Computed values

Task: estimate the DD-RSH-CAM result for Mo-site Mn in hexagonal molybdenum ditelluride (remark: this charge state isn't settled).
Answer: closest manganese–tellurium distance, charge state 0 2.74 Å, magnitude of the Mn displacement from its lattice site for defect charge 0 0.10 Å, closest manganese–tellurium distance, charge state -1 2.73 Å, magnitude of the Mn displacement from its lattice site for defect charge -1 0.16 Å, closest manganese–tellurium distance, charge state -3 2.72 Å and magnitude of the Mn displacement from its lattice site for defect charge -3 0.02 Å